Simulation summary

With transition-state theory on optB88-vdW//r2SCAN+rVV10, we obtain for the reaction O-H* + Hf(MeCp)2Me(OMe) → O-Hf(MeCp)2(OMe)* + CH4 (Hf(MeCp)2Me(OMe) = methoxo(methyl)bis(methylcyclopentadienyl)hafnium) on hydroxylated monoclinic ZrO2(-111), with 4.5 bridging OH per nm² (1.33 nm² cell, gas at 10 Pa) (remark: r2SCAN+rVV10 missed its lab check on sticking probabilities; includes a rearrangement of the surface; other bonds change too; with estimated vibrations) a log10 of the surface reaction rate constant relative to the adsorbed state, k in s⁻¹, T = 250 °C of 8.3.
Calculations on an adsorbed molybdenum cluster of 2 atoms on clean GaN(101̄0) (energetically best arrangement flat on the substrate) with r2SCAN+rVV10 yield a min. d(Mo–Mo), intracluster of 2.16 angstrom, a shortest distance to a surface N atom of 1.96 angstrom, a qB(cluster) of 0.96 e, a total Hirshfeld spin moment of the cluster of 0.0 Bohr magnetons and an adhesion energy relative to the free cluster frozen in its supported geometry (positive = bound) of 4.73 eV.
With r2SCAN+rVV10, we obtain for Re on W's site in free-standing monolayer 2H-WTe2 (remark: not checked against measurements) a neutral defect formation energy referenced to hcp Re and bcc W of 0.89 eV.
Calculations on [Cu(C₂H₈N₂)(OH)(H₂O)₂]+ (solvent: water) (square pyramidal, doublet, ligand bound by 2 amine N; ligand, in any protonation state: ethylenediamine) with B3LYP-D4/C-PCM with no outer waters yield a largest harmonic vibrational wave number ν̃ of 3843 cm^-1.
With r2SCAN+rVV10, we obtain for a surface O atom (bonded to 5 Al; 2.2 Å below the adsorbate-free surface's top heavy atom; one of 2 alike) beside reacted ZrCp(NMe2)3 (split into C6H18N3Zr (on Al and O) and C5H5 (on Al)) on pristine α-Al₂O₃(0001) (coverage 0.73 × 10¹⁴ cm⁻²) (remark: other products may be lower) a minimum O–Al bond length of 1.87 angstrom and a longest O–Al bond of 2.13 angstrom.
With PBEsol on r2SCAN geometries, we obtain for Ta on Nb's site at the coherent twin boundary on (112) in Nb (Im-3m) (after sliding sideways from the ideal structure) (remark: not checked against measurements) a segregation energy at the site closest to the fault plane (negative = bound) of -0.025 eV.
With LAK on r2SCAN geometries, we obtain for heavily cadmium-doped InAs (F-43m, 1.1×10²¹ dopant atoms/cm³ on 6.25% of the indium sites) (without spin-orbit coupling, r2SCAN+rVV10 cell size and shape kept as before doping, periodically spaced neutral dopants) (remark: not checked against measurements) a Fermi level depth below the valence band maximum (undoped host, rigid-band approximation, same hole concentration) of 0.273 eV and a Fermi-level DOS of the undoped crystal in the rigid-band approximation (RBA) at the same hole density p of 6.5e+21 per eV per cm³.
With r2SCAN+rVV10, we obtain for a shorted FeCAP made of (001)-oriented Pca21 Hf₀.₅Zr₀.₅O₂ and Rh(110) electrodes (8 cation planes thick, ordered alloy, fcc Rh strained to fit the film, abrupt single-domain model, polarization counted from cubic fluorite, polarized from bottom to top, with one O vacancy in the outermost layer at the top interface, one per 79 Å², neutral cell, planes counted from the interface that the polarization points away from) (remark: not checked against measurements) an average cation Bader charge in cation layer 1 of 2.59 e, an average cation Bader charge in cation layer 2 of 2.67 e, an average cation Bader charge in cation layer 3 of 2.67 e, an average cation Bader charge in cation layer 4 of 2.67 e, an average cation Bader charge in cation layer 5 of 2.67 e and an average cation Bader charge in cation layer 6 of 2.67 e.